Calculated properties

| compound | symmetry | case | method | remark | result |
|---|---|---|---|---|---|
| NbSiC₂ | R3m | N-for-C substitution (next to 3 Nb and 1 Si), 1 in 14 | optB88-vdW | - | density of electronic states g(E) within roughly 0.4 eV on either side of the Fermi level 0.424 states/eV per atom |
| HfZr₃N₄ | Pmmm | - | DFT-r2SCAN | - | density of electronic states g(E) within roughly 0.4 eV on either side of the Fermi level 0.306 states/eV per atom |
| TiNbB₄ | P6/mmm | - | DFT-r2SCAN | - | density of electronic states g(E) within roughly 0.4 eV on either side of the Fermi level 0.237 states/eV per atom |
| Al₃InPAs₂Sb | Amm2 | neutral Sb-on-P antisite defect, 32-atom cell | r²SCAN+D4 | - | density of electronic states g(E) within roughly 0.4 eV on either side of the Fermi level 0.346 states/eV per atom |
| fluorite-type PtAl2 | Fm-3m | - | DFT-PBE | - | density of electronic states g(E) within roughly 0.4 eV on either side of the Fermi level 0.391 states/eV per atom |
| AlGaAs₂ | P4/mmm | - | DFT-r2SCAN | - | density of electronic states g(E) within roughly 0.4 eV on either side of the Fermi level 0.454 states/eV per atom |
| NiAs-type PtSb | P6₃/mmc | neutral Pt monovacancy, 32-atom cell | DFT-PBE | - | density of electronic states g(E) within roughly 0.4 eV on either side of the Fermi level 0.491 states/eV per atom |
| TaNbP2 | Cm | Zr substituting for Nb (site 1 of 3), 1 in 9 | DFT-r2SCAN | - | density of electronic states g(E) within roughly 0.4 eV on either side of the Fermi level 0.217 states/eV per atom |
| dinickel boride | I4/mcm | neutral Ni monovacancy, 24-atom cell | DFT-PBEsol | - | density of electronic states g(E) within roughly 0.4 eV on either side of the Fermi level 0.617 states/eV per atom |
| titanium(IV) selenide | - | Bi-for-Ti substitution in a sheet, 14.3% Bi | DFT-PBEsol | - | density of electronic states g(E) within roughly 0.4 eV on either side of the Fermi level 0.206 states/eV per atom |
| TaNbMo2Al12 | Pmmm | neutral Al vacancy (site 3 of 6), 32-atom cell | LAK | - | density of electronic states g(E) within roughly 0.4 eV on either side of the Fermi level 0.212 states/eV per atom |
| Ta₃Sb | Pm3̄n | - | WC | - | density of electronic states g(E) within roughly 0.4 eV on either side of the Fermi level 0.468 states/eV per atom |
| CdCuSb | F4̄3m | - | DFT-PBEsol | doubtful: the k-mesh, or the interpolation on it, may be too coarse | density of electronic states g(E) within roughly 0.4 eV on either side of the Fermi level 0.272 states/eV per atom |
| B2 ScRu | - | - | DFT (LDA) | - | density of electronic states g(E) within roughly 0.4 eV on either side of the Fermi level 0.840 states/eV per atom |
| LiMoC₂ | R3̄m | - | DFT (LDA) | - | density of electronic states g(E) within roughly 0.4 eV on either side of the Fermi level 0.354 states/eV per atom |
| Y3Si2I | P-3m1 | - | DFT-PBEsol | - | density of electronic states g(E) within roughly 0.4 eV on either side of the Fermi level 0.336 states/eV per atom |
| Pd₂Co₃ | C2/m | - | RPBE | - | density of electronic states g(E) within roughly 0.4 eV on either side of the Fermi level 1.033 states/eV per atom; spin polarisation near the Fermi level -69.24 %; maximum local spin moment 1.886 μB |
| VSSe | P3m1 | - | LDA (VWN) | - | density of electronic states g(E) within roughly 0.4 eV on either side of the Fermi level 0.771 states/eV per atom; maximum local spin moment 0.000 μB |
| Si₃C₂Ge | P2₁ | As-for-Ge substitution, 1 in 4 | DFT-r2SCAN | - | density of electronic states g(E) within roughly 0.4 eV on either side of the Fermi level 0.169 states/eV per atom |
| ZrTiSi₄ | Amm2 | neutral Zr-on-Ti antisite defect, 30-atom cell | DFT-PBE | - | density of electronic states g(E) within roughly 0.4 eV on either side of the Fermi level 0.275 states/eV per atom |
| Co₃NiSi₈ | Pm3̄m | neutral Si-on-Co antisite defect, 24-atom cell | DFT-PBEsol | - | density of electronic states g(E) within roughly 0.4 eV on either side of the Fermi level 0.249 states/eV per atom |
| Re₂C | P6₃/mmc | - | DFT (LDA) | - | density of electronic states g(E) within roughly 0.4 eV on either side of the Fermi level 0.267 states/eV per atom |
| WGe2 | I4/mmm | - | MS2 | - | density of electronic states g(E) within roughly 0.4 eV on either side of the Fermi level 0.255 states/eV per atom |
| Ti3Ta3C4Si2 | P3m1 | neutral Ta vacancy (site 1 of 3), 48-atom cell | DFT-PBE | - | density of electronic states g(E) within roughly 0.4 eV on either side of the Fermi level 0.334 states/eV per atom |
| InGaNAs | R3m | neutral Ga-on-As antisite defect, 28-atom cell | optB88-vdW | - | density of electronic states g(E) within roughly 0.4 eV on either side of the Fermi level 0.149 states/eV per atom |
| Ba₂TiRuO₆ | P4/mmm | - | LDA (VWN) | - | density of electronic states g(E) within roughly 0.4 eV on either side of the Fermi level 0.356 states/eV per atom; maximum local spin moment 0.000 μB |
| HfRh₃ | Pm3̄m | - | optB86b-vdW | - | density of electronic states g(E) within roughly 0.4 eV on either side of the Fermi level 0.928 states/eV per atom |
| CuZnS2 | P3m1 | neutral Li interstitial, under +2% of biaxial strain in the (0001) plane, 36-atom cell | DFT-PBE | - | density of electronic states g(E) within roughly 0.4 eV on either side of the Fermi level 0.452 states/eV per atom |
| InLiO | P4/mmm | Mg-for-Li substitution, under -1.5% of biaxial strain in the (001) plane (on the ordered crystal's own axes), 25% Mg | DFT-PBEsol | - | density of electronic states g(E) within roughly 0.4 eV on either side of the Fermi level 0.146 states/eV per atom |
| Ta₃AlC₂ MAX phase | - | Zr-for-Ta substitution (3-fold site), 5.56% Zr | DFT-PBEsol | - | density of electronic states g(E) within roughly 0.4 eV on either side of the Fermi level 0.237 states/eV per atom |
| fluorite-type CoSi2 | Fm-3m | Zn substituting for Co, 1 in 8 | DFT (LDA) | - | density of electronic states g(E) within roughly 0.4 eV on either side of the Fermi level 0.242 states/eV per atom |
| ZrV₂ | I4₁/amd | under -1.2% of biaxial strain in the (001) plane | DFT (LDA) | - | density of electronic states g(E) within roughly 0.4 eV on either side of the Fermi level 1.729 states/eV per atom |